Calculated properties

CdMgSSe [R3m, No. 160] | LDA | computed direct band gap 1.447 eV
PbCdS2 [Cm], -1.5% uniaxial strain along [001] | HSE06@PBE | computed direct band gap 1.940 eV
Au2O3 [Fdd2] | r²SCAN | computed direct band gap 1.542 eV
Na$_4$O$_8$SSe [F222, No. 22], -3.6% uniaxial strain along [100], other dimensions held | r2SCAN+D3(BJ) | computed direct band gap 4.920 eV